Task: estimate the rev-vdW-DF2 result for Mo_Rh in Rh(111) (site depth 2.2 Å).
Answer: h_Mo above the clean-surface top atomic plane -2.08 angstrom, displacement Δr of Mo from its nominal lattice site 0.07 angstrom, shortest Mo–Rh distance 2.60 angstrom, AIM atomic charge q_Mo 1.04 e and maximum host-atom displacement 0.04 angstrom

Q: What does rev-vdW-DF2 give for one molybdenum atom replacing aluminum in the uppermost plane of the aluminum-terminated (001) face of theta-CuAl2 (Mo moves off-site on relaxation) (remark: run without spin, though it may be magnetic)?
A: The h_Mo above the clean-surface top atomic plane is -0.27 angstrom, the displacement Δr of Mo from its nominal lattice site is 1.03 angstrom, the shortest Mo–Al distance is 2.54 angstrom, the shortest Mo–Cu distance is 2.84 angstrom, the AIM atomic charge q_Mo is -1.13 e and the maximum host-atom displacement is 0.96 angstrom.

Q: What does rev-vdW-DF2 give for Mo substituting for one Al atom in the top layer of Al/Rh-terminated RhAl(110)?
A: The h_Mo above the clean-surface top atomic plane is -0.04 angstrom, the displacement Δr of Mo from its nominal lattice site is 0.04 angstrom, the shortest Mo–Rh distance is 2.59 angstrom, the shortest Mo–Al distance is 2.99 angstrom, the AIM atomic charge q_Mo is 0.70 e and the maximum host-atom displacement is 0.08 angstrom.

Task: estimate the rev-vdW-DF2 result for the Si-terminated Mo3Si(110) slab with Mo substituted at one Si site 3.2 Å below the surface.
Answer: h_Mo above the clean-surface top atomic plane -3.16 angstrom, displacement Δr of Mo from its nominal lattice site 0.07 angstrom, distance of the molybdenum atom from the nearest neighboring molybdenum atom 2.67 angstrom, AIM atomic charge q_Mo 0.00 e and maximum host-atom displacement 0.09 angstrom

Task: estimate the rev-vdW-DF2 result for Mo in place of one Ir atom in the top plane of the Ir(111) surface.
Answer: h_Mo above the clean-surface top atomic plane -0.01 angstrom, displacement Δr of Mo from its nominal lattice site 0.01 angstrom, shortest Mo–Ir distance 2.64 angstrom, AIM atomic charge q_Mo 1.01 e and maximum host-atom displacement 0.04 angstrom

Q: What does rev-vdW-DF2 give for Mo in place of one Nb atom 1.2 Å below the Si-terminated NbSi2(10-12) surface?
A: The h_Mo above the clean-surface top atomic plane is -1.30 angstrom, the displacement Δr of Mo from its nominal lattice site is 0.12 angstrom, the shortest Mo–Si distance is 2.51 angstrom, the AIM atomic charge q_Mo is 0.20 e and the maximum host-atom displacement is 0.11 angstrom.

Task: estimate the rev-vdW-DF2 result for one Mo atom filling a single Ti vacancy 1.8 Å beneath the Si-terminated (111) facet of TiSi2 (C54) (lattice constants ordered a < b < c) (remark: the clean surface is partly reconstructed).
Answer: h_Mo above the clean-surface top atomic plane -1.93 angstrom, displacement Δr of Mo from its nominal lattice site 0.17 angstrom, shortest Mo–Si distance 2.55 angstrom, AIM atomic charge q_Mo 0.20 e and maximum host-atom displacement 0.20 angstrom

Task: estimate the rev-vdW-DF2 result for a single Mo-for-Ni substitution 3.3 Å under the mixed Ni–Si termination of NiSi(010) (crystal axes b, a, c in order of increasing length).
Answer: h_Mo above the clean-surface top atomic plane -3.24 angstrom, displacement Δr of Mo from its nominal lattice site 0.21 angstrom, shortest Mo–Si distance 2.37 angstrom, shortest Mo–Ni distance 2.70 angstrom, AIM atomic charge q_Mo 0.06 e and maximum host-atom displacement 0.22 angstrom

Task: estimate the rev-vdW-DF2 result for Mo in place of one Co atom in the top plane of the ferromagnetic Co(0001) surface.
Answer: h_Mo above the clean-surface top atomic plane 0.05 angstrom, displacement Δr of Mo from its nominal lattice site 0.05 angstrom, shortest Mo–Co distance 2.46 angstrom, AIM atomic charge q_Mo 0.49 e, change in the slab's magnetic moment -5.2 μB and maximum host-atom displacement 0.04 angstrom

Task: estimate the rev-vdW-DF2 result for Mo substituting for one Al atom in the outermost atomic layer of Al-terminated Al3Ti(110).
Answer: h_Mo above the clean-surface top atomic plane -0.08 angstrom, displacement Δr of Mo from its nominal lattice site 0.08 angstrom, shortest Mo–Al distance 2.58 angstrom, shortest Mo–Ti distance 2.68 angstrom, AIM atomic charge q_Mo -1.44 e and maximum host-atom displacement 0.12 angstrom

Task: estimate the rev-vdW-DF2 result for Mo in place of one Sc atom in the top plane of the Sc-terminated ScSi(010) surface (axes c < a < b).
Answer: h_Mo above the clean-surface top atomic plane -0.40 angstrom, displacement Δr of Mo from its nominal lattice site 0.40 angstrom, shortest Mo–Si distance 2.63 angstrom, shortest Mo–Sc distance 2.88 angstrom, AIM atomic charge q_Mo 0.05 e and maximum host-atom displacement 0.08 angstrom

Task: estimate the rev-vdW-DF2 result for substitutional Mo at the Co site 0.7 Å below the Si-terminated CoSi2(111) surface.
Answer: h_Mo above the clean-surface top atomic plane -0.38 angstrom, displacement Δr of Mo from its nominal lattice site 0.31 angstrom, shortest Mo–Si distance 2.53 angstrom, AIM atomic charge q_Mo 0.15 e and maximum host-atom displacement 0.50 angstrom

Task: estimate the rev-vdW-DF2 result for a single Mo-for-Al substitution 2.2 Å under the mixed Al–Ir termination of IrAl(110).
Answer: h_Mo above the clean-surface top atomic plane -2.06 angstrom, displacement Δr of Mo from its nominal lattice site 0.18 angstrom, shortest Mo–Ir distance 2.47 angstrom, shortest Mo–Al distance 3.00 angstrom, AIM atomic charge q_Mo 1.06 e and maximum host-atom displacement 0.13 angstrom

Task: estimate the rev-vdW-DF2 result for a single Mo-for-Al substitution 4.9 Å under the mixed Al–Sc termination of Al3Sc(111).
Answer: h_Mo above the clean-surface top atomic plane -4.92 angstrom, displacement Δr of Mo from its nominal lattice site 0.01 angstrom, shortest Mo–Al distance 2.80 angstrom, shortest Mo–Sc distance 2.87 angstrom, AIM atomic charge q_Mo -1.17 e and maximum host-atom displacement 0.12 angstrom

Task: estimate the rev-vdW-DF2 result for Mo_Pd in Pd(111) (site depth 2.3 Å).
Answer: h_Mo above the clean-surface top atomic plane -2.22 angstrom, displacement Δr of Mo from its nominal lattice site 0.04 angstrom, shortest Mo–Pd distance 2.70 angstrom, AIM atomic charge q_Mo 1.11 e and maximum host-atom displacement 0.05 angstrom